{"formula": "Sr2PdAuIn4", "sg": "Amm2, No. 38", "xc": "HISS", "density of states within about 0.4 eV of the Fermi level [states/eV per atom]": 0.322}
{"formula": "Zr3Pd4Ge2Si2", "sg": "C2/m, No. 12", "case": "neutral zirconium vacancy (6-fold site), supercell of 33 atoms", "xc": "r²SCAN+D3(BJ)-ATM", "density of states within about 0.4 eV of the Fermi level [states/eV per atom]": 0.340}
{"formula": "TiAl5", "sg": "Cmmm, No. 65", "case": "neutral aluminum vacancy (site 1 of 3), supercell of 36 atoms", "xc": "HISS", "density of states within about 0.4 eV of the Fermi level [states/eV per atom]": 0.451}
{"formula": "LiSr4Fe3O12", "sg": "Im-3m, No. 229", "xc": "r²SCAN+rVV10", "density of states within about 0.4 eV of the Fermi level [states/eV per atom]": 0.317, "largest spin moment on one atom [μB]": 2.575}
{"formula": "SrRh6SbAs3", "sg": "P-6m2, No. 187", "xc": "r²SCAN+SOC", "density of states within about 0.4 eV of the Fermi level [states/eV per atom]": 0.487}
{"formula": "ScNi4Ga", "sg": "Cmmm", "case": "neutral Sc vacancy, 36-atom cell", "xc": "LDA", "density of states within about 0.4 eV of the Fermi level [states/eV per atom]": 0.814}
{"formula": "YScAsSe", "sg": "R3m, No. 160", "case": "neutral scandium vacancy, supercell of 28 atoms", "xc": "mBEEF", "density of states within about 0.4 eV of the Fermi level [states/eV per atom]": 0.423}
{"formula": "D022 Pd3In", "case": "rhenium at the indium position, 1/8 substitution", "xc": "HISS", "density of states within about 0.4 eV of the Fermi level [states/eV per atom]": 0.306}
{"formula": "L12-ordered Au3Cu", "case": "gallium at the copper position, 25% Ga-doped", "xc": "PBEsol", "density of states within about 0.4 eV of the Fermi level [states/eV per atom]": 0.321}
{"formula": "IrRuPt8Ni2Si8", "sg": "Pm, No. 6", "xc": "BLYP", "density of states within about 0.4 eV of the Fermi level [states/eV per atom]": 0.414}
{"formula": "Zr5TaSi4", "sg": "P4/m, No. 83", "xc": "mBEEF", "density of states within about 0.4 eV of the Fermi level [states/eV per atom]": 0.600}
{"formula": "DyRh2Si2", "sg": "I4/mmm, No. 139", "expt.": "ordered moment 9.9 μB (for Dy, neutron diffraction)", "xc": "r2SCAN", "density of states within about 0.4 eV of the Fermi level [states/eV per atom]": 1.036, "spin polarisation near the Fermi level [%]": -61.24, "largest spin moment on one atom [μB]": 4.708}
{"formula": "AuCu2InSn4", "sg": "P-3m1, No. 164", "case": "platinum at the copper position, 1/8 substitution", "xc": "r2SCAN", "density of states within about 0.4 eV of the Fermi level [states/eV per atom]": 0.403}
{"formula": "Ge10Si5C", "sg": "P1, No. 1", "xc": "rev-vdW-DF2", "density of states within about 0.4 eV of the Fermi level [states/eV per atom]": 0.059}
{"formula": "Y6SiS5", "sg": "C2/m, No. 12", "xc": "rev-vdW-DF2", "density of states within about 0.4 eV of the Fermi level [states/eV per atom]": 0.380}
{"formula": "L12 AuCu3", "sg": "Pm-3m", "case": "Y substituting for Au, 1 in 8", "xc": "r2SCAN", "density of states within about 0.4 eV of the Fermi level [states/eV per atom]": 0.305}